| Formula | Space group | System | Functional | Remark | Result |
|---|---|---|---|---|---|
| MgO | Fm-3m | Hf on Mg's site, charge +2, no free-carrier scattering, 1e20 defects/cm³ | r²SCAN + T-matrix and Boltzmann transport | this method missed its lab check on dopants that give free carriers; the defect's scattering is probably a little low | lattice thermal conductivity at 300 K (with only the defect's force-constant change) 46.3 W/(m K) |
| monoclinic HfO2 | P21/c | P on Hf's site, charge +1, P relaxed off the site, no free-carrier scattering, averaged over directions | r²SCAN + T-matrix and Boltzmann transport | this method missed its lab check on dopants that give free carriers; the defect's scattering is probably a little low; the host's anharmonic force constants fit less well than usual | lattice thermal conductivity at 300 K (1e17 defects/cm³) 13.0 W/(m K); lattice thermal conductivity at 300 K (1e18 defects/cm³) 12.9 W/(m K); lattice thermal conductivity at 300 K (1e19 defects/cm³) 12.2 W/(m K); lattice thermal conductivity at 300 K (1e20 defects/cm³) 8.77 W/(m K); lattice thermal conductivity at 300 K (1e21 defects/cm³) 3.98 W/(m K) |
| 3C-CSi | No. 216 | tungsten substitutional on silicon, +2 charge state, 1 × 10²⁰ defects per cm³, excluding phonon scattering by free carriers | HSE06 (partly with r²SCAN force constants) + T-matrix and Boltzmann transport | the same calculation in r2SCAN missed its lab check on dopants that give free carriers; the defect's scattering is probably a little low; from a small supercell, whose images affect the defect strongly | lattice thermal conductivity at 300 K (with only the defect's force-constant change) 360 W/(m K) |
| zinc-blende AsIn | No. 216 | zinc substitutional on indium, -1 charge state, excluding phonon scattering by free carriers | PBEsol (partly with r²SCAN force constants) + T-matrix and Boltzmann transport | the same calculation in r2SCAN missed its lab check on dopants that give free carriers; the defect's scattering is probably a little low; the change in the bonds probably reaches beyond the atoms calculated; the host's gap nearly or wholly closes in this functional | lattice thermal conductivity at 300 K (1e17 defects/cm³) 20.8 W/(m K); lattice thermal conductivity at 300 K (1e18 defects/cm³) 20.8 W/(m K); lattice thermal conductivity at 300 K (1e19 defects/cm³) 20.3 W/(m K); lattice thermal conductivity at 300 K (1e20 defects/cm³) 17.5 W/(m K); lattice thermal conductivity at 300 K (1e21 defects/cm³) 10.5 W/(m K) |
| wurtzite AlN | P63mc | Fe on Al's site, charge -1, 4 unpaired electrons, no free-carrier scattering, averaged over directions | r²SCAN + T-matrix and Boltzmann transport | this method missed its lab check on dopants that give free carriers; the defect's scattering is probably a little low; leaves out scattering by the defect's spin or reorientation | lattice thermal conductivity at 300 K (1e17 defects/cm³) 343 W/(m K); lattice thermal conductivity at 300 K (1e18 defects/cm³) 334 W/(m K); lattice thermal conductivity at 300 K (1e19 defects/cm³) 280 W/(m K); lattice thermal conductivity at 300 K (1e20 defects/cm³) 153 W/(m K); lattice thermal conductivity at 300 K (1e21 defects/cm³) 56.7 W/(m K) |
| cubic InP | No. 216 | boron substitutional on indium, uncharged | PBEsol (partly with r²SCAN force constants) + T-matrix and Boltzmann transport | the same calculation in r2SCAN missed its lab check | lattice thermal conductivity at 300 K (1e17 defects/cm³) 51.0 W/(m K); lattice thermal conductivity at 300 K (1e18 defects/cm³) 49.9 W/(m K); lattice thermal conductivity at 300 K (1e19 defects/cm³) 42.0 W/(m K); lattice thermal conductivity at 300 K (1e20 defects/cm³) 22.1 W/(m K); lattice thermal conductivity at 300 K (1e21 defects/cm³) 8.89 W/(m K) |
| cubic diamond (C) | - | sodium interstitial, +1 charge state, 1 × 10²⁰ defects per cm³, excluding phonon scattering by free carriers | HSE06 (partly with r²SCAN force constants) + T-matrix and Boltzmann transport | the same calculation in r2SCAN missed its lab check on dopants that give free carriers; from a small supercell, whose images affect the defect strongly | lattice thermal conductivity at 300 K (free paths limited by boundaries to 20 nm) 56.6 W/(m K); lattice thermal conductivity at 300 K (free paths limited by boundaries to 100 nm) 134 W/(m K); lattice thermal conductivity at 300 K (free paths limited by boundaries to 1000 nm) 265 W/(m K) |
| cubic BN | - | titanium substitutional on boron, +1 charge state, 1 × 10²⁰ defects per cm³, excluding phonon scattering by free carriers | PBEsol (partly with r²SCAN force constants) + T-matrix and Boltzmann transport | the same calculation in r2SCAN missed its lab check on dopants that give free carriers; the defect's scattering is probably a little low; from a small supercell, whose images affect the defect strongly | lattice thermal conductivity at 300 K (with only the defect's force-constant change) 364 W/(m K) |
| zinc-blende GeSi | - | nickel substitutional on silicon, ordered host, 1×10²⁰ defects per cm³ in charge state 0 | r²SCAN + T-matrix and Boltzmann transport | this method missed its lab check; rough, as its electronic state depends on the k-points; the real, disordered material conducts heat much less well | lattice thermal conductivity at 300 K (with only the defect's mass change) 105 W/(m K); lattice thermal conductivity at 300 K (with only the defect's force-constant change) 23.2 W/(m K) |
| zinc-blende AlP | - | germanium substitutional on aluminum, +1 charge state, 1 × 10²⁰ defects per cm³, excluding phonon scattering by free carriers | PBEsol (partly with r²SCAN force constants) + T-matrix and Boltzmann transport | the same calculation in r2SCAN missed its lab check on dopants that give free carriers | lattice thermal conductivity at 300 K (with only the defect's mass change) 52.2 W/(m K) |
| α-Al2O3 | R-3c | Ba on Al's site, charge -1, Ba relaxed off the site, no free-carrier scattering, 1e20 defects/cm³, averaged over directions | PBEsol (partly with r²SCAN force constants) + T-matrix and Boltzmann transport | the same calculation in r2SCAN missed its lab check on dopants that give free carriers | lattice thermal conductivity at 300 K (with only the defect's mass change) 27.3 W/(m K) |
| wurtzite GaN | - | sulfur substitutional on nitrogen, charge state +1, free-carrier scattering neglected, defect concentration 1 × 10²⁰ cm⁻³, directionally averaged | HSE06 (partly with r²SCAN force constants) + T-matrix and Boltzmann transport | the same calculation in r2SCAN missed its lab check on dopants that give free carriers; the defect's scattering is probably a little low | lattice thermal conductivity at 300 K (free paths limited by boundaries to 20 nm) 17.5 W/(m K); lattice thermal conductivity at 300 K (free paths limited by boundaries to 100 nm) 41.3 W/(m K); lattice thermal conductivity at 300 K (free paths limited by boundaries to 1000 nm) 88.0 W/(m K) |